We ran r2SCAN+rVV10 on rev-vdW-DF2 geometries on an ordered monolayer of the amine C6H7N (R-NH2 → RNH2*, R = phenyl) on pristine (111) facet of Ni (grafting density 3.21 molecules/nm², 1 per simulation cell) (remark: not checked against measurements; uncertain by about 0.2 μB) and found that its change in the ferromagnetic slab's spin moment on coating is -0.2 μB per molecule.
We ran r2SCAN+rVV10 on rev-vdW-DF2 geometries on an ordered monolayer of the carboxylic acid C7HF5O2 (R-COOH → RCOO* + ½ H2, R = pentafluorophenyl) on pristine (0001) facet of Co (grafting density 3.17 molecules/nm², 2 per simulation cell) (remark: not checked against measurements; uncertain by about 0.2 μB) and found that its change in the ferromagnetic slab's spin moment on coating is 0.2 μB per molecule.